Relaxed structures from a DFT study of HfBr adsorbed on Hf/N-terminated HfN(100)

They can include metastable forms and reference structures, such as a clean host or a free molecule. Learned potentials proposed many of the starting structures, and made any amorphous part.

A slab (BrHf41N40, net moment 1.1 μB), relaxed in rev-vdW-DF2 with the first 40 atoms held:
82
Lattice="10.1277 0 0 0 10.1277 0 0 0 25" pbc="T T F"
N 0.01 0 6
Hf 5.074 0 6
N 3.048 1.013 6
Hf 8.112 1.013 6
Hf 1.023 2.026 6
N 6.087 2.026 6
Hf 4.061 3.038 6
N 9.125 3.038 6
N 2.035 4.051 6
Hf 7.099 4.051 6
Hf 0.01 5.064 6
N 5.074 5.064 6
Hf 3.048 6.077 6
N 8.112 6.077 6
N 1.023 7.089 6
Hf 6.087 7.089 6
N 4.061 8.102 6
Hf 9.125 8.102 6
Hf 2.035 9.115 6
N 7.099 9.115 6
Hf 0.01 0 8.265
N 5.074 0 8.265
Hf 3.048 1.013 8.265
N 8.112 1.013 8.265
N 1.023 2.026 8.265
Hf 6.087 2.026 8.265
N 4.061 3.038 8.265
Hf 9.125 3.038 8.265
Hf 2.035 4.051 8.265
N 7.099 4.051 8.265
N 0.01 5.064 8.265
Hf 5.074 5.064 8.265
N 3.048 6.077 8.265
Hf 8.112 6.077 8.265
Hf 1.023 7.089 8.265
N 6.087 7.089 8.265
Hf 4.061 8.102 8.265
N 9.125 8.102 8.265
N 2.035 9.115 8.265
Hf 7.099 9.115 8.265
Hf 5.054 0.009 10.525
Hf 8.136 1.021 10.52
Hf 4.038 3.032 10.522
Hf 7.112 4.046 10.524
Hf 0.014 5.041 10.521
Hf 3.042 6.065 10.522
Hf 6.088 7.086 10.522
Hf 9.132 8.113 10.519
Hf 2.03 9.138 10.522
N 0.012 0.001 10.571
N 3.047 1.016 10.559
Hf 1.026 2.023 10.629
N 6.086 2.025 10.56
N 9.128 3.035 10.568
N 2.032 4.051 10.57
N 5.073 5.058 10.557
N 8.118 6.079 10.555
N 1.023 7.09 10.562
N 4.057 8.1 10.558
N 7.095 9.121 10.557
Hf 6.083 2.024 12.703
Hf 5.087 5.072 12.704
Hf 8.106 6.088 12.703
Hf 1.021 7.088 12.705
Hf 4.066 8.093 12.702
Hf 7.089 9.108 12.699
Hf 3.091 0.989 12.819
N 8.07 0.997 12.785
N 1.016 2.029 12.795
N 4.094 3.054 12.788
Hf 9.076 3.066 12.811
Hf 2.06 4.088 12.811
N 7.087 4.057 12.85
N 10.124 5.106 12.788
N 6.085 7.091 12.847
N 2.045 9.079 12.79
N 5.105 10.113 12.813
Hf 10.12 10.088 12.81
N 3.051 6.085 12.857
N 9.122 8.095 12.856
Hf 1.01 2.033 14.857
Br 3.258 0.914 15.668

A slab (BrHf41N40, net moment 1.1 μB), relaxed in rev-vdW-DF2 with the first 40 atoms held:
82
Lattice="10.1277 0 0 0 10.1277 0 0 0 25" pbc="T T F"
N 0.01 0 6
Hf 5.074 0 6
N 3.048 1.013 6
Hf 8.112 1.013 6
Hf 1.023 2.026 6
N 6.087 2.026 6
Hf 4.061 3.038 6
N 9.125 3.038 6
N 2.035 4.051 6
Hf 7.099 4.051 6
Hf 0.01 5.064 6
N 5.074 5.064 6
Hf 3.048 6.077 6
N 8.112 6.077 6
N 1.023 7.089 6
Hf 6.087 7.089 6
N 4.061 8.102 6
Hf 9.125 8.102 6
Hf 2.035 9.115 6
N 7.099 9.115 6
Hf 0.01 0 8.265
N 5.074 0 8.265
Hf 3.048 1.013 8.265
N 8.112 1.013 8.265
N 1.023 2.026 8.265
Hf 6.087 2.026 8.265
N 4.061 3.038 8.265
Hf 9.125 3.038 8.265
Hf 2.035 4.051 8.265
N 7.099 4.051 8.265
N 0.01 5.064 8.265
Hf 5.074 5.064 8.265
N 3.048 6.077 8.265
Hf 8.112 6.077 8.265
Hf 1.023 7.089 8.265
N 6.087 7.089 8.265
Hf 4.061 8.102 8.265
N 9.125 8.102 8.265
N 2.035 9.115 8.265
Hf 7.099 9.115 8.265
Hf 8.12 0.989 10.519
Hf 1.019 2.013 10.524
Hf 4.058 3.037 10.523
Hf 7.108 4.071 10.524
Hf 0.004 5.087 10.522
Hf 3.037 6.082 10.522
Hf 6.11 7.095 10.522
Hf 2.013 9.112 10.521
Hf 5.085 10.12 10.518
N 3.05 1.006 10.555
N 6.093 2.03 10.557
N 9.125 3.039 10.56
N 2.029 4.052 10.557
N 5.072 5.068 10.558
N 8.115 6.078 10.559
N 1.023 7.093 10.571
N 4.062 8.102 10.563
Hf 9.123 8.098 10.629
N 7.1 9.113 10.571
N 0.007 10.125 10.569
Hf 3.06 1.02 12.703
Hf 6.079 2.036 12.699
Hf 9.124 3.042 12.703
Hf 2.044 4.038 12.704
Hf 5.065 5.059 12.703
Hf 4.06 8.104 12.704
Hf 0.038 0.049 12.812
N 8.096 1.055 12.784
N 1.029 2.038 12.85
N 4.063 3.04 12.848
N 7.084 4.02 12.812
N 0.026 5.031 12.788
Hf 8.088 6.034 12.819
Hf 1.059 7.065 12.81
N 6.05 7.08 12.789
N 9.128 8.11 12.795
N 2.078 9.129 12.787
Hf 7.061 9.133 12.81
N 5.067 0.003 12.855
N 3.056 6.074 12.857
Hf 9.131 8.113 14.857
Br 8.013 5.865 15.669

A slab (BrHf41N40, net moment 1.5 μB), relaxed in rev-vdW-DF2 with the first 40 atoms held:
82
Lattice="10.1277 0 0 0 10.1277 0 0 0 25" pbc="T T F"
N 0.01 0 6
Hf 5.074 0 6
N 3.048 1.013 6
Hf 8.112 1.013 6
Hf 1.023 2.026 6
N 6.087 2.026 6
Hf 4.061 3.038 6
N 9.125 3.038 6
N 2.035 4.051 6
Hf 7.099 4.051 6
Hf 0.01 5.064 6
N 5.074 5.064 6
Hf 3.048 6.077 6
N 8.112 6.077 6
N 1.023 7.089 6
Hf 6.087 7.089 6
N 4.061 8.102 6
Hf 9.125 8.102 6
Hf 2.035 9.115 6
N 7.099 9.115 6
Hf 0.01 0 8.265
N 5.074 0 8.265
Hf 3.048 1.013 8.265
N 8.112 1.013 8.265
N 1.023 2.026 8.265
Hf 6.087 2.026 8.265
N 4.061 3.038 8.265
Hf 9.125 3.038 8.265
Hf 2.035 4.051 8.265
N 7.099 4.051 8.265
N 0.01 5.064 8.265
Hf 5.074 5.064 8.265
N 3.048 6.077 8.265
Hf 8.112 6.077 8.265
Hf 1.023 7.089 8.265
N 6.087 7.089 8.265
Hf 4.061 8.102 8.265
N 9.125 8.102 8.265
N 2.035 9.115 8.265
Hf 7.099 9.115 8.265
Hf 5.063 0.002 10.522
Hf 8.131 1.017 10.52
Hf 4.043 3.034 10.52
Hf 7.111 4.05 10.522
Hf 0.014 5.045 10.52
Hf 3.047 6.066 10.522
Hf 6.087 7.09 10.529
Hf 9.127 8.113 10.522
Hf 2.031 9.133 10.52
N 0.013 0.002 10.572
N 3.046 1.016 10.572
Hf 1.023 2.026 10.61
N 6.087 2.026 10.56
N 9.127 3.035 10.572
N 2.032 4.049 10.572
N 5.076 5.058 10.555
N 8.118 6.079 10.555
N 1.023 7.089 10.56
N 4.055 8.1 10.555
N 7.098 9.121 10.555
Hf 6.087 2.026 12.706
Hf 5.085 5.072 12.705
Hf 8.104 6.088 12.705
Hf 1.023 7.09 12.706
Hf 4.069 8.091 12.705
Hf 7.088 9.107 12.705
Hf 3.083 0.992 12.799
N 8.073 0.999 12.79
N 1.023 2.026 12.78
N 4.1 3.052 12.79
Hf 9.09 3.059 12.798
Hf 2.056 4.086 12.798
N 10.124 5.103 12.79
N 2.049 9.076 12.79
Hf 10.117 10.093 12.799
N 7.093 4.053 12.855
N 3.051 6.083 12.855
N 6.087 7.09 12.854
N 9.123 8.096 12.855
N 5.08 10.126 12.855
Hf 1.022 2.029 14.922
Br 1.013 2.051 17.447

A slab (BrHf41N40, net moment 1.5 μB), relaxed in rev-vdW-DF2 with the first 40 atoms held:
82
Lattice="10.1277 0 0 0 10.1277 0 0 0 25" pbc="T T F"
N 0.01 0 6
Hf 5.074 0 6
N 3.048 1.013 6
Hf 8.112 1.013 6
Hf 1.023 2.026 6
N 6.087 2.026 6
Hf 4.061 3.038 6
N 9.125 3.038 6
N 2.035 4.051 6
Hf 7.099 4.051 6
Hf 0.01 5.064 6
N 5.074 5.064 6
Hf 3.048 6.077 6
N 8.112 6.077 6
N 1.023 7.089 6
Hf 6.087 7.089 6
N 4.061 8.102 6
Hf 9.125 8.102 6
Hf 2.035 9.115 6
N 7.099 9.115 6
Hf 0.01 0 8.265
N 5.074 0 8.265
Hf 3.048 1.013 8.265
N 8.112 1.013 8.265
N 1.023 2.026 8.265
Hf 6.087 2.026 8.265
N 4.061 3.038 8.265
Hf 9.125 3.038 8.265
Hf 2.035 4.051 8.265
N 7.099 4.051 8.265
N 0.01 5.064 8.265
Hf 5.074 5.064 8.265
N 3.048 6.077 8.265
Hf 8.112 6.077 8.265
Hf 1.023 7.089 8.265
N 6.087 7.089 8.265
Hf 4.061 8.102 8.265
N 9.125 8.102 8.265
N 2.035 9.115 8.265
Hf 7.099 9.115 8.265
Hf 5.07 0.018 10.52
Hf 8.101 1.014 10.522
Hf 1.041 2.03 10.52
Hf 7.081 4.047 10.52
Hf 0.021 5.062 10.522
Hf 3.053 6.058 10.52
Hf 6.085 7.078 10.522
Hf 9.125 8.102 10.529
Hf 2.037 9.126 10.523
N 0.008 0.006 10.555
N 3.052 1.015 10.572
N 6.085 2.029 10.572
Hf 4.061 3.038 10.61
N 9.125 3.038 10.56
N 2.038 4.048 10.572
N 5.071 5.062 10.572
N 8.114 6.07 10.555
N 1.029 7.091 10.555
N 4.061 8.102 10.56
N 7.093 9.113 10.555
Hf 9.125 3.038 12.706
Hf 8.123 6.084 12.705
Hf 1.015 7.1 12.705
Hf 4.061 8.102 12.706
Hf 7.107 9.104 12.705
Hf 10.127 10.12 12.705
Hf 3.027 0.978 12.799
N 0.983 2.012 12.79
Hf 6.121 2.005 12.799
N 4.061 3.038 12.78
Hf 2.001 4.072 12.799
N 7.139 4.065 12.79
Hf 5.095 5.098 12.799
N 3.035 6.116 12.79
N 5.088 10.088 12.79
N 8.118 1.01 12.855
N 0.004 5.066 12.855
N 6.089 7.096 12.855
N 9.125 8.102 12.854
N 2.033 9.109 12.856
Hf 4.061 3.039 14.922
Br 4.065 3.045 17.447
